Calculated properties

* AlCl₃ on the 2×1 reconstructed Si(100) surface terminated by one Cl per dimer atom, not dissociated, surface concentration 0.85E14 cm-2: CCSD(T)-corrected RPA+rSE//r2SCAN+rVV10 (remark: not checked against measurements; counts from the monomer, though the vapour can be largely dimers) adsorption energy (negative if bound) -0.46 eV
* HF adsorbed on β-Si3N4(0001) with 6.0 Cl and 6.0 NH per nm², coverage 0.67 per nm², intact: RPBE-D3//r2SCAN+rVV10 (remark: not checked against measurements; at best metastable, as a reacted form is lower in r2SCAN+rVV10) adsorption energy (negative if bound) -0.15 eV
* Si(OEt)4 adsorbed on hydroxylated wurtzite ZnO(10-10), with 3.0 terminal OH, 3.0 bridging OH and 3.0 H2O per nm², coverage 0.75 per nm², intact: r2SCAN+rVV10 (remark: not checked against measurements) adsorption energy (negative if bound) -1.02 eV
* HCOOH adsorbed on F-precovered Ir(111) with 11.6 F atoms per nm², A = 1.03 nm²: RPBE//rev-vdW-DF2 (remark: the same calculation in rev-vdW-DF2 missed its lab check on clean surfaces) adsorption energy E_ads (negative = bound) -0.80 eV, ΔE_ads relative to the clean surface (positive = weaker adsorption) -0.75 eV
* TiF₄-adsorbed α-quartz SiO₂ (0001) surface, 9.7 geminal silanol groups/nm², not dissociated, surface concentration 0.70E14 cm-2: HSE06-D3//r2SCAN+rVV10 (remark: the same calculation in r2SCAN+rVV10 missed its lab check) adsorption energy (negative if bound) -0.75 eV
* CHF3 adsorbed on Ru(0001), with a quarter layer of O in hcp hollows (2×2), coverage 0.99 per nm², intact: rev-vdW-DF2 (remark: not checked against measurements) adsorption energy (negative if bound) -0.27 eV
* NH₃ adsorbed on Mo(110) already carrying 1.7 (CH₃)₃CN adsorbates per square nanometre, A = 1.75 nm²: optB88-vdW//rev-vdW-DF2 (remark: the same calculation in rev-vdW-DF2 missed its lab check on clean surfaces) adsorption energy E_ads (negative = bound) -1.03 eV
* MoO₂Cl₂ on fluorinated monoclinic HfO₂(-111) with 18.3 F/nm², not dissociated, surface concentration 0.76E14 cm-2: RPA+rSE@PBEsol//r2SCAN+rVV10 (remark: not checked against measurements; the surface is metastable, as it has a lower form; a bond of the surface opens) adsorption energy (negative if bound) -1.14 eV
* adsorbed N₂ on Al-terminated θ-CuAl₂(001): RPBE//rev-vdW-DF2 (remark: the same calculation in rev-vdW-DF2 missed its lab check; the surface itself rearranges) adsorption energy E_ads (negative = bound) 0.28 eV, formation energy with NH₃(g) and H₂(g) as reference states 1.89 eV
* Ti(OMe)4 adsorbed on bare α-Al2O3(0001), not dissociated, surface concentration 0.73E14 cm-2: RPBE-D3//r2SCAN+rVV10 (remark: not checked against measurements; counts from the monomer, though the vapour can be largely dimers) adsorption energy (negative if bound) -4.60 eV
* AlCl3 adsorbed on AlN(0001), with three F for every four top Al atoms, coverage 1.00 per nm², intact: rev-vdW-DF2//r2SCAN+rVV10 (remark: not checked against measurements; partly dissociated, with a bond stretched by over 18%; the slab has an unscreened polarization field; counts from the monomer, though the vapour can be largely dimers; at best metastable, as a reacted form is lower in r2SCAN+rVV10; a bond of the surface opens) adsorption energy (negative if bound) -3.20 eV
* AlBr adsorbed on Al-terminated Al3Ti(110): optB88-vdW//rev-vdW-DF2 (remark: the same calculation in rev-vdW-DF2 missed its lab check) adsorption energy E_ads (negative = bound) -2.02 eV, formation energy referenced to solid Al and gas-phase HBr and H₂ -1.83 eV
* Si₀.₅Ge₀.₅(100)-(2×1) with H-capped dimers (one H per dimer atom) and adsorbed Si₂Cl₆, not dissociated, surface concentration 0.82E14 cm-2: r2SCAN+rVV10 (remark: not checked against measurements; one random arrangement of the alloy) adsorption energy (negative if bound) -0.49 eV
* tBuCOOH adsorbed on diamond(100)-(2×1), with one H on each dimer atom, not dissociated, surface concentration 0.99E14 cm-2: rev-vdW-DF2//r2SCAN+rVV10 (remark: not checked against measurements) adsorption energy (negative if bound) -0.36 eV
* SiH₂I₂ on an a-InGaZnO₄ surface with an OH density of 6.9 nm⁻², not dissociated, surface concentration 0.86E14 cm-2: rev-vdW-DF2//r2SCAN+rVV10 (remark: not checked against measurements; one small patch, and a learned potential made the glass; the surface is metastable, as it has a lower form; at best metastable, as a reacted form is lower in r2SCAN+rVV10) adsorption energy (negative if bound) -0.80 eV
* CO on 4H-polytype SiC(0001) whose top Si atoms each carry one OH, not dissociated, surface concentration 1.02E14 cm-2: HSE06-D3//r2SCAN+rVV10 (remark: not checked against measurements; an idealized termination) adsorption energy (negative if bound) -0.15 eV
* HfCl₄ on the (0001) surface of θ-TaN with a full NH layer in the positions of the next N, not dissociated, surface concentration 1.12E14 cm-2: vdW-DF2 (remark: not checked against measurements; an idealized termination) adsorption energy (negative if bound) -0.42 eV
* Si₂Cl₆ adsorbed on a freestanding MoS₂ monolayer with one S vacancy per 16 top-layer S sites, not dissociated, surface concentration 0.72E14 cm-2: ωB97M-V//r2SCAN+rVV10 (remark: not checked against measurements) adsorption energy (negative if bound) -0.69 eV
* CH4 adsorbed on Si-terminated NiSi2(111): RPBE//rev-vdW-DF2 (remark: the same calculation in rev-vdW-DF2 missed its lab check) adsorption energy E_ads (negative = bound) 0.05 eV
* enol of pentane-2,4-dione adsorbed on the clean (100) face of TiN, not dissociated, surface concentration 0.86E14 cm-2: rev-vdW-DF2 (remark: the same calculation in r2SCAN+rVV10 missed its lab check) adsorption energy (negative if bound) -1.70 eV
* Cl₂ on the 2×1 reconstructed Ge(100) surface terminated by one H per dimer atom, not dissociated, surface concentration 0.78E14 cm-2: RPBE-D3//r2SCAN+rVV10 (remark: not checked against measurements; at best metastable, as a reacted form is lower in r2SCAN+rVV10) adsorption energy (negative if bound) -0.29 eV
* adsorbed CH₂CHCCH on the Mo–Si-terminated t-MoSi₂(110) surface (t = tetragonal): r2SCAN+rVV10//rev-vdW-DF2 (remark: the same calculation in rev-vdW-DF2 missed its lab check) adsorption energy E_ads (negative = bound) -3.65 eV, formation energy with CH₄(g) and H₂(g) as reference states 3.98 eV
* adsorbed cyclic CH₂CH₂CH₂CHCH on the Ti₅Si₃(0001) surface exposing both Si and Ti: r2SCAN+rVV10//rev-vdW-DF2 (remark: the same calculation in rev-vdW-DF2 missed its lab check; run without spin, with rev-vdW-DF2's change with spin added; the program warned about an electronic state) adsorption energy E_ads (negative = bound) -2.15 eV, formation energy with CH₄(g) and H₂(g) as reference states 3.27 eV
* adsorbed CH₃NHCH₂CH₂N(CH₃)CH₃ on Ni/Si-terminated NiSi(111): RPBE//rev-vdW-DF2 (remark: the same calculation in rev-vdW-DF2 missed its lab check) adsorption energy E_ads (negative = bound) -0.14 eV, formation energy E_f with respect to gaseous CH₄, NH₃ and H₂ 5.93 eV
* adsorbed atomic O on substrate-free monolayer MoSe₂, coverage of 0.66 × 10¹⁴ cm⁻²: rev-vdW-DF2//r2SCAN+rVV10 (remark: not checked against measurements) adsorption energy (negative if bound) -3.13 eV, binding energy relative to ½ O₂ (negative = more stable than ½ O₂) -0.05 eV
* SiF₄ bound to hydroxylated monoclinic ZrO₂(-111), areal density of bridging OH 4.5/nm², not dissociated, surface concentration 0.75E14 cm-2: HSE06-D3//r2SCAN+rVV10 (remark: not checked against measurements; a bond of the surface opens) adsorption energy (negative if bound) -2.60 eV
* TiCl4 adsorbed on bare Pt(111), coverage 0.94 per nm², intact: rev-vdW-DF2 (remark: the same calculation in r2SCAN+rVV10 missed its lab check) adsorption energy (negative if bound) -1.46 eV